DFT results

the SiCl3⁺ + Cl dissociation pathway of isolated SiCl4⁺ was studied in ωB97M-V//ωB97X-D3(BJ) (remark: not checked against measurements), where its ΔE_diss(0 K) equals 1.11 eV.

Within ωB97M-V//ωB97X-D3(BJ), ZrHF2⁻(g) → ZrF2(g) + H⁻(g) (remark: not checked against measurements; a ground state's spin is unsure) is found to have a ΔE_diss(0 K) of 3.32 eV.

the gas-phase dissociation ZnMeBr⁻ → ZnBr + CH3⁻ was studied in ωB97M-V//ωB97X-D3(BJ) (remark: not checked against measurements), where its ΔE_diss(0 K) equals 3.36 eV.

Within ωB97M-V//ωB97X-D3(BJ), the gas-phase dissociation MnI(CO)4⁻ → MnI(CO)3⁻ + CO (remark: not checked against measurements; the double hybrid and the other functionals disagree) is found to have a ΔE_diss(0 K) of 1.29 eV.

the gas-phase dissociation PtOCl2⁺ → PtCl2⁺ + O was studied in ωB97M-V//ωB97X-D3(BJ) (remark: not checked against measurements), where its ΔE_diss(0 K) equals 2.87 eV.

the gas-phase dissociation Ru(allyl)(CO)2⁻ → Ru(CO)2⁻ + allyl was studied in ωB97M-V//ωB97X-D3(BJ) (remark: not checked against measurements), where its ΔE_diss(0 K) equals 3.59 eV.

Within ωB97M-V//ωB97X-D3(BJ), GaH2Br⁻(g) → GaH2(g) + Br⁻(g) (remark: not checked against measurements) is found to have a ΔE_diss(0 K) of 1.45 eV.

the gas-phase dissociation ZnMe(hfac)⁻ → ZnMe + hfac⁻ (hfac: hexafluoroacetylacetonato) was studied in ωB97M-V//ωB97X-D3(BJ) (remark: not checked against measurements), where its ΔE_diss(0 K) equals 2.23 eV.